compound; symmetry; system; functional; remark; surface energy γ [J/m²]
NiKCs2F6; Fm-3m, No. 225; (110) slab, 9.4 Å film; r2SCAN; doubtful: the reference from which the result counts may be unsound; 0.19
Cu3Au2Pt2; P-1, No. 2; (010) slab, 10.7 Å film; r2SCAN; -; 1.38
BaRuRhP2; I-4m2; (100) surface, 5.9 Å film; PBEsol; -; 1.55
Ni2SnSe3; P-3m1, No. 164; (0001) slab, 15.2 Å film; PBEsol; -; 0.32
NbNi; P4/mmm; (110) surface, 9.6 Å film; optB88-vdW; doubtful: it includes the strain energy of another functional's geometry; 2.37
Y2AgSe; Cmcm; (001) surface, 4.1 Å film; HSE06; doubtful: it includes the strain energy of another functional's geometry; 1.01
BeSrAsH; P3m1, No. 156; (11-20) slab, 9.9 Å film; PBEsol; -; 0.89
TiZnGa; P-6m2; (11-20) surface, 4.2 Å film; r2SCAN; -; 1.48
HfNb2CN2; I4mm; (110) surface, 8.9 Å film; rev-vdW-DF2; doubtful: it includes the strain energy of another functional's geometry; 1.90
hexagonal C40 titanium disilicide; -; (0001) slab, 6.5 Å film; PET-OMAD-S (machine-learned potential); -; 2.01
CoMn8; I4/mmm, No. 139; (110) slab, 10.4 Å film; MEAM (force field); -; 1.57
CoCaLiH6; F-43m, No. 216; (110) slab, 9.4 Å film; HSE06; -; 0.56
BiInO4; Cmmm, No. 65; (010) slab, 10.6 Å film; HSE06; doubtful: it includes the strain energy of another functional's geometry; 0.55
Mg3CaSr2; P4/mmm, No. 123; (110) slab, 8.6 Å film; r²SCAN+rVV10; -; 0.63
PdIn2; Fddd; (010) surface, 7.4 Å film; r²SCAN+SOC; doubtful: it includes the strain energy of another functional's geometry; 0.80
NiPd2; I4/mmm, No. 139; (001) slab, 21.8 Å film; HSE06; doubtful: it includes the strain energy of another functional's geometry; 1.37
Hf2BN; Cmcm, No. 63; (100) slab, 8.3 Å film; mBEEF; doubtful: it includes the strain energy of another functional's geometry; 2.64
GaRhSr; P4/nmm, No. 129; (100) slab, 4.4 Å film; PBEsol; -; 1.01
Sn2Ni; Pnma, No. 62; (100) slab, 10.1 Å film; PBEsol; -; 0.96
KCO2H; Cmcm, No. 63; (100) slab, 11.7 Å film; r²SCAN+D3(BJ); -; 0.41
FeAsTe; P21/c; (110) surface, 8.2 Å film; PBEsol; doubtful; 1.60
indium(I) sulfide (In2S); P31m, No. 157; (10-10) slab, 17.1 Å film; HSE06; doubtful: it includes the strain energy of another functional's geometry; 0.21
Cu5Co2; R-3m, No. 166; (11-20) slab, 3.7 Å film; LDA; doubtful: it includes the strain energy of another functional's geometry; 2.82
RuPt4Pd; P4/mmm; (110) surface, 3.9 Å film; PET-OMat-S (machine-learned potential); -; 2.01